## MoNi₃Si₅ [No. 156]
r2SCAN results
volume: 13.4 Å³/atom